DFT results

## the gas-phase reaction GeH2(AsH3) → GeH2 + AsH3
a collision-limit estimate on ωB97M(2)//PBE0-D3(BJ) results
remark: not checked against measurements
log10 of an upper bound on the high-pressure rate constant in s⁻¹ at 200 °C: 9.0
log10 of an upper bound on the high-pressure rate constant in s⁻¹ at 300 °C: 10.2
log10 of an upper bound on the high-pressure rate constant in s⁻¹ at 400 °C: 11.1

## gas-phase reaction CH3F → CH2F + H
a collision-limit estimate on ωB97M-V//PBE0-D3(BJ) results
remark: not checked against measurements
log10 of an upper bound on the high-pressure rate constant in s⁻¹ at 200 °C: -29.3
log10 of an upper bound on the high-pressure rate constant in s⁻¹ at 300 °C: -21.2
log10 of an upper bound on the high-pressure rate constant in s⁻¹ at 400 °C: -15.4

## gas-phase reaction Ti(MeCp)(NEtMe)3 → Ti(MeCp)(NEtMe)2 + NEtMe
a collision-limit estimate on ωB97M(2)//PBE0-D3(BJ) results
remark: not checked against measurements
log10 of an upper bound on the high-pressure rate constant in s⁻¹ at 200 °C: -11.3
log10 of an upper bound on the high-pressure rate constant in s⁻¹ at 300 °C: -5.6
log10 of an upper bound on the high-pressure rate constant in s⁻¹ at 400 °C: -1.7

## gas-phase reaction Sb(NCO)3 → Sb(NCO)2 + NCO
a collision-limit estimate on ωB97M(2)//PBE0-D3(BJ) results
remark: not checked against measurements
log10 of an upper bound on the high-pressure rate constant in s⁻¹ at 200 °C: -19.0
log10 of an upper bound on the high-pressure rate constant in s⁻¹ at 300 °C: -12.5
log10 of an upper bound on the high-pressure rate constant in s⁻¹ at 400 °C: -7.9

## gas-phase reaction Zr(NEt2)(OMe)3 → Zr(NEt2)(OMe)2 + OMe
a collision-limit estimate on ωB97M-V//PBE0-D3(BJ) results
remark: not checked against measurements
log10 of an upper bound on the high-pressure rate constant in s⁻¹ at 200 °C: -32.2
log10 of an upper bound on the high-pressure rate constant in s⁻¹ at 300 °C: -23.2
log10 of an upper bound on the high-pressure rate constant in s⁻¹ at 400 °C: -16.8

## gas-phase reaction W(CO)5(NH3) → W(CO)4(NH3) + CO
a collision-limit estimate on CCSD(T)//PBE0-D3(BJ) results
remark: not checked against measurements
log10 of an upper bound on the high-pressure rate constant in s⁻¹ at 200 °C: 1.0
log10 of an upper bound on the high-pressure rate constant in s⁻¹ at 300 °C: 4.2
log10 of an upper bound on the high-pressure rate constant in s⁻¹ at 400 °C: 6.4

## the gas-phase reaction Ir(CO)3 → Ir(CO)2 + CO
a collision-limit estimate on ωB97M(2)//PBE0-D3(BJ) results
remark: not checked against measurements; spin-orbit coupling is treated only roughly
log10 of an upper bound on the high-pressure rate constant in s⁻¹ at 200 °C: 1.3
log10 of an upper bound on the high-pressure rate constant in s⁻¹ at 300 °C: 4.0
log10 of an upper bound on the high-pressure rate constant in s⁻¹ at 400 °C: 5.8

## the gas-phase reaction MoF4Cl → MoF3Cl + F
a collision-limit estimate on PBE0-D3(BJ) results
remark: not checked against measurements
log10 of an upper bound on the high-pressure rate constant in s⁻¹ at 200 °C: -23.0
log10 of an upper bound on the high-pressure rate constant in s⁻¹ at 300 °C: -16.0
log10 of an upper bound on the high-pressure rate constant in s⁻¹ at 400 °C: -11.0